1. Cs<sub>2</sub>NiPt<sub>2</sub>Se<sub>4</sub> [Fmmm, orthorhombic]: r2SCAN+rVV10 net magnetic moment 0.00 μB per atom
2. NiMoF<sub>6</sub> [R-3, rhombohedral]: PBE calculated least direct gap 0.18 eV
3. Cr<sub>2</sub>Al [I4/mmm, tetragonal]: r2SCAN net magnetic moment 0.00 μB per atom
4. BaIn<sub>2</sub> [Imma, orthorhombic]: r2SCAN net magnetic moment 0.00 μB per atom
5. MgAuGa [P-62m, hexagonal]: PBE density 8.78 g/cm³, energy above competing phases -35 meV/atom, cohesive energy 2.83 eV/atom, states at Fermi level 0.30 per eV per atom
6. LuSF [R-3m, rhombohedral]: HSE06 formation energy -3.11 eV per atom
7. LiLaOS [P4/nmm, tetragonal]: r2SCANh volume 17.6 Å³ per atom
8. Na<sub>2</sub>ZrSi<sub>2</sub>O<sub>7</sub> [P-1, triclinic]: HSE06 calculated band gap 6.60 eV